[r²SCAN] TiSnF6 [C2]: mass density = 3.94 g cm⁻³, atomisation energy per atom = 4.85 eV/atom
[r²SCAN] NaCaPbInSe4 [C2/c]: atomic volume = 26.1 Å³/atom
[r2SCAN+rVV10] Laves phase CsBi2: atomic volume = 37.8 Å³/atom
[r2SCAN+rVV10] MgHg3Te4 [I-42m]: incompressibility = 42 GPa
[r²SCAN] GaSi2PO2N4 [P2_1]: atomic volume = 12.1 Å³/atom
[r²SCAN] LaGa2N3 [Cmc2_1]: atomic volume = 14.0 Å³/atom
[DD-RSH-CAM with spin-orbit coupling] ScGaO3 [C2/m]: calculated band gap = 6.79 eV
[r²SCAN] ZrV2O7 [R-3]: atomic volume = 19.4 Å³/atom